Simulation summary

| Compound | Symmetry | Case | Method | Remark | Result |
|---|---|---|---|---|---|
| SrCaAg₃ | Cmcm, #63 | (001) surface plane, film 9.3 angstroms in thickness | r²SCAN+SOC | - | work function Φ 3.17 eV |
| Y₂AgSe | Cmcm, #63 | - | PET-OMat-S (machine-learned potential) | - | mean atomic volume 24.7 Å³ per atom |
| SrPtAs | I41md | (110) surface, 13.6 Å film | DFT (LDA) | - | work function Φ 3.80 eV |
| MgSc₃Ru₂ | P4/mmm, #123 | - | vdW-DF2 | doubtful | density of states within about 0.2 eV of the Fermi energy 0.637 states/eV per atom |
| Be₁₂Pd | I4/mmm, #139 | Cd on the Pd site, 1/4 substitution | v2-sregTM | - | density of states within about 0.4 eV of the Fermi energy 0.206 states/eV per atom |
| chalcopyrite CdGeAs2 | I-42d | - | MS0 | - | theoretical HOMO-LUMO gap 0.000 eV |
| Ba₂Sr₃Ca₄ | C2/m, #12 | (100) surface plane, film 8.3 angstroms in thickness | DFT-HSE06 | - | theoretical band gap Eg 0.00 eV |
| ZrSiO4 | I41/amd | C substituting for O, 1 in 24 | DFT-PBEsol | - | net spin magnetic moment per cell 2 μB; largest local magnetic moment (spin contribution) 0.858 μB |
| SrLa₂S₂F₄ | I4/mmm, #139 | (100) surface plane, film 4.0 angstroms in thickness | DFT-PBEsol | - | specific surface energy 0.54 J/m2 |
| Ba5Mg4Ga | P4/mmm | - | r²SCAN+SOC | doubtful | density of states within about 0.2 eV of the Fermi energy 0.749 states/eV per atom |
| BaMg₂Ge₂ | I4/mmm, #139 | (100) surface plane, film 6.9 angstroms in thickness | DFT-HSE06 | - | work function Φ 3.54 eV |
| Al5GaN5P | R3 | - | PET-OMat-S+D3(BJ) (machine-learned potential) | - | E_f -1.11 eV per atom |
| RbNaTlBi | R3m, #160 | - | TM | - | directional harmonic mean hole mass ⟨1/mh*⟩⁻¹ 0.399 m_e |
| ordered Mg₁.₅Zn₀.₅SnO₄ | Imm2, #44 | neutral Sn interstitial, 28-site supercell, all Δμ = 0 relative to the elemental phases | DFT (LDA) | doubtful: it includes the strain energy of another functional's geometry | E_form 5.26 eV |
| face-centered cubic nickel | - | neutral interstitial H, 27-site supercell, all Δμ = 0 relative to the elemental phases | PET-OMat-S (machine-learned potential) | - | E_form 0.09 eV |
| Ca₂Pt₂Ge | Fdd2, #43 | neutral antisite Ge on the Pt sublattice, calculated in a cell of 30 atoms | HSE12 | - | density of states within about 0.4 eV of the Fermi energy 0.265 states/eV per atom |
| CuAlSTe | Cc, #9 | - | DFT-PBEsol | - | mean atomic volume 22.1 Å³ per atom |
| Sc₂In₃ | P4/m, #83 | (100) surface plane, film 3.5 angstroms in thickness | DFT-PBEsol | - | specific surface energy 1.19 J/m2 |
| FeCo₅Pd₂ | P3m1, #156 | (112̄0) surface plane, film 6.4 angstroms in thickness | DFT-r2SCAN | - | work function Φ 4.44 eV |
| CoCr₂Se₄ | C2/m, #12 | (001) surface plane, film 5.4 angstroms in thickness | DFT-PBEsol | - | work function Φ 5.06 eV |
| Pd4Au5 | I4/mmm | (100) surface, 12.8 Å film | DFT (LDA) | doubtful | work function Φ 5.24 eV |
| Ir₂Ni₈Zn | C2/m, #12 | - | DFT-PBEsol | - | wavenumber of the lowest-lying optical phonon at the Brillouin zone centre (negative if imaginary) 119.7 cm⁻¹ |
| chalcopyrite MgSiP2 | I-42d | Nb substituting for Mg, 1 in 10 | DFT-PBEsol | - | ΔE_sub 2.51 eV |
| CoAs2O6 | P-31m | (10-11) surface, 6.1 Å film | r²SCAN+rVV10 | not the ground state | largest local magnetic moment (spin contribution) 2.633 μB |